First-principles data

rhombohedral LaOF (R-3m) by PET-OMAD-S+D3(BJ) (machine-learned potential) -> elastic constant C44 73.31 GPa, Poisson's ratio (Hill average) 0.212, longitudinal speed of sound in a polycrystal 6.222 km/s, transverse speed of sound in a polycrystal 3.760 km/s, elastic Debye temperature 490.8 K
Cd3Hg2Zn2Te7 (R3m), +2.25% biaxial strain in the (0001) plane, other dimensions held by PBE -> energy relative to the unstrained cell 8.108 meV/atom, mean in-plane stress, positive in tension 1.703 GPa
HfSn2PtSe8 (C2/m) by r²SCAN -> hole mass (harmonic mean over directions) 0.657 m_e
ScTaCO (P-6m2) by PBEsol -> energy of formation -1.57 eV/atom
zinc-blende GaAs (F-43m), -4.5% uniaxial strain along [111], other dimensions held by revPBE -> lowest optical phonon at the zone centre (negative if imaginary) 262.7 cm⁻¹
InGa3Sb3As (P3m1) by LDA -> energy of formation -0.12 eV/atom
HfPtSe2Te2, sheet, +1.5% biaxial strain in its plane by LDA -> energy relative to the unstrained cell 4.288 meV/atom, mean in-plane stress, positive in tension 1.162 N/m
CuSn4 (Ccce), -2% biaxial strain in the (001) plane by PBE -> energy relative to the unstrained cell 6.617 meV/atom, mean in-plane stress, positive in tension -1.897 GPa
Hg2MoO4, sheet by HSE06@PBE -> electron affinity 4.14 eV
CoCu (C2/m), +1.6% uniaxial strain along [100], other dimensions held by MEAM (force field) -> energy relative to the unstrained cell 2.347 meV/atom, uniaxial stress, positive in tension 3.385 GPa
LiZr2NiIn (Cmmm) by MACE-MPA-0 (machine-learned potential) -> energy of formation -0.23 eV/atom
TiSiO4 (P63mc) by rigid-ion Morse (force field) -> volume 20.0 Å³/atom